Task: estimate the r²SCAN+rVV10//rev-vdW-DF2 result for H* on Ir(111) with 3.9 pre-adsorbed N* per nm² (slab area 1.03 × 10⁻¹⁴ cm² per cell) (remark: the same calculation in rev-vdW-DF2 missed its lab check on clean surfaces).
Answer: formation energy (against H2(g)) -0.56 eV and change in adsorption energy from the clean surface (positive if weaker) 0.06 eV

Task: estimate the HISS result for an Al vacancy near the interface of pseudomorphic Al$_{0.5}$Ga$_{0.5}$N on GaN(0001) (3.5 Å into the Al0.5Ga0.5N from interface 2, the N face, (000-1), of GaN against Al0.5Ga0.5N, at a site bonded to 4 N, Fermi level at the VBM of GaN, against fcc Al) (remark: one site in one model; a hybrid's energy for a metal is a doubtful reference; not checked against measurements).
Answer: formation energy (charge 0) 10.04 eV, formation energy (charge -1) 11.55 eV, formation energy (charge -2) 13.70 eV and formation energy (charge -3) 16.19 eV

Task: estimate the optB88-vdW//rev-vdW-DF2 result for cyclo[CH$_2$CH$_2$CH$_2$CH$_2$CH$_2$CH$_2$CH$_2$CH] on Al/Cu-terminated (001)-oriented η2-CuAl (axes chosen so that b < c < a) (remark: the same calculation in rev-vdW-DF2 missed its lab check).
Answer: formation energy (against CH4(g) and H2(g)) 4.95 eV

Task: estimate the r²SCAN+rVV10//rev-vdW-DF2 result for SiOC(CF3)(CHC(CF3)(O)) adsorbed on Rh(100) (remark: the same calculation in rev-vdW-DF2 missed its lab check).
Answer: formation energy (against H2O(g), CH4(g), SiH4(g), HF(g) and H2(g)) 6.11 eV

Q: What does RPBE//rev-vdW-DF2 give for O* on Mo(321) with 6.3 pre-adsorbed I* per nm² (slab area 1.11 × 10⁻¹⁴ cm² per cell) (remark: the same calculation in rev-vdW-DF2 missed its lab check on clean surfaces)?
A: The formation energy (against H2O(g) and H2(g)) is -0.76 eV and the change in adsorption energy from the clean surface (positive if weaker) is 0.66 eV.

Task: estimate the DFT-r2SCAN result for Ti on Ga's site near the interface of amorphous Al2O3 on amorphous InGaZnO4 (0.5 Å into the amorphous InGaZnO4 from interface 2, at a site bonded to 5 O, Fermi level at the VBM of amorphous InGaZnO4, against hcp Ti and α-Ga) (remark: one site in one model; not checked against measurements).
Answer: formation energy (charge +1) -5.63 eV

Q: What does RPBE//rev-vdW-DF2 give for HCOO adsorbed on the (10-15) surface of Ru precovered with 1.2 chd per nm² (1.69 nm² cell, chd: 1,3-cyclohexadiene) (remark: the same calculation in rev-vdW-DF2 missed its lab check on clean surfaces)?
A: The formation energy (against H2O(g), CH4(g) and H2(g)) is 0.99 eV.

Q: What does r²SCAN+rVV10//rev-vdW-DF2 give for the adsorbate cyclo[C(CH$_2$CH$_3$)CH$_2$CH$_2$CH$_2$CH$_2$] on a RuAl(110) slab with Al and Ru both in the terminating layer (remark: the same calculation in rev-vdW-DF2 missed its lab check; some starts fell apart, so it may be short-lived; the slab's lower magnetic state isn't used)?
A: The formation energy (against CH4(g) and H2(g)) is 5.01 eV.

Q: What does rev-vdW-DF2 give for CH$_3$N(CH$_3$)CH$_2$CHNCH$_2$ surface species on a NiAl(100) slab with aluminum termination (remark: this method missed its lab check)?
A: The formation energy (against CH4(g), NH3(g) and H2(g)) is 3.07 eV.

Q: What does rev-vdW-DF2 give for cyclo[CCHCHCHCHCH] adsorbed on Si-terminated Mo3Si(110) precovered with 17.7 Si per nm² (slab area 1.35 × 10⁻¹⁴ cm² per cell) (remark: this method missed its lab check on clean surfaces; the surface itself rearranges; the search may have missed a lower arrangement of the layer)?
A: The formation energy (against CH4(g) and H2(g)) is 5.99 eV and the change in adsorption energy from the clean surface (positive if weaker) is -0.13 eV.

Task: estimate the HSE06 (relaxed in HSE06) result for the V_O+H complex in a-InWO with In:W = 5:1 (averaged over sites, E$_F$ = CBM, ½O$_2$ and ½H$_2$ references) (remark: a learned potential made the glass; not checked against measurements; single trapped electrons weren't searched, and may be lower in hybrids; some of its traps are shallow in r2SCAN, and may ionise in a larger cell).
Answer: formation energy (charge -1) 4.00 eV

Task: estimate the HISS result for interstitial H near the interfaces of the Si(110)/SiO$_2$/HfO$_2$ stack (1.2 Å into the Si from interface 1, the upper (110) face of Si against SiO2, bonded to 1 O at charge +1, bonded to 1 Si at charge -1, Fermi level at the VBM of Si, against H2 molecules) (remark: one site in one model; its depth differs with its charge; not checked against measurements).
Answer: formation energy (charge +1) -0.15 eV and formation energy (charge -1) 2.34 eV

Task: estimate the DFT-HSE06 result for V_O defect in the interface region of HfO$_2$ on GaN(0001) (HfO$_2$/GaN interface #1 (Ga-polar, (0001)), 3.0 Å on the amorphous HfO$_2$ side, bonded to 3 Hf, E$_F$ at the valence-band top of GaN, O$_2$ molecules as reference) (remark: one site in one model; the defect moves or rebonds away from this site; a lower structure may be missing; not checked against measurements).
Answer: formation energy (charge +2) -2.00 eV

Q: What does HISS give for a vacant oxygen site near the boundary between amorphous SiO$_2$ and the (-201) face of β-phase Ga$_2$O$_3$ (6.1 Å into the β-Ga2O3 from interface 2, at a site bonded to 4 Ga, Fermi level at the VBM of β-Ga2O3, against O2 molecules) (remark: one site in one model; not checked against measurements)?
A: The formation energy (charge +1) is 1.51 eV and the formation energy (charge 0) is 4.81 eV.

Q: What does DFT-HSE06 give for As_Ga near the interface of pseudomorphic In$_{0.5}$Ga$_{0.5}$As on InP(001) (2.3 Å into the In0.5Ga0.5As from interface 1, at a site bonded to 4 As, Fermi level at the VBM of In0.5Ga0.5As, against grey As and α-Ga) (remark: one site in one model; a hybrid's energy for a metal is a doubtful reference; not checked against measurements)?
A: The formation energy (charge +2) is 1.66 eV, the formation energy (charge +1) is 1.83 eV and the formation energy (charge 0) is 2.29 eV.

Q: What does DFT-r2SCAN give for interstitial H near the interface of SiO2 on 4H-SiC(1-100) (1.7 Å into the amorphous SiO2 from interface 1, bonded to 1 O at charge +1, bonded to 1 O at charge -1, Fermi level at the VBM of 4H-SiC, against H2 molecules) (remark: one site in one model; not checked against measurements)?
A: The formation energy (charge +1) is -0.51 eV.

Task: estimate the DFT-HSE06 result for interstitial Na near the interface of amorphous Al2O3 on amorphous InGa3Zn2O8 (1.5 Å into the amorphous InGa3Zn2O8 from interface 2, bonded to 5 O + 1 Zn at charge +1, Fermi level at the VBM of amorphous InGa3Zn2O8, against bcc Na) (remark: one site in one model; includes a wider rearrangement of the stack; the defect moves or rebonds away from this site; a hybrid's energy for a metal is a doubtful reference; not checked against measurements).
Answer: formation energy (charge +1) -4.08 eV